Simulation summary

Task: estimate the HSE06 on r²SCAN+rVV10 geometries result for wurtzite Al0.75Sc0.25N with 2.08% Be on the cation sublattice and 2.08% O on the anion sublattice (stress-free, one quasi-random Al35Sc12BeN47O cell, uniform polarization reversal through the layered hexagonal structure).
Answer: calculated band gap (at the transition state) 3.1 eV